Computed values

Within hybrid DFT (HSE06), PbSn4Te5 (I4/m) is found to have a calculated energy gap of 0.39 eV.
Within HISS, Hf2CSi (P63/mmc) is found to have a calculated energy gap of 0.00 eV.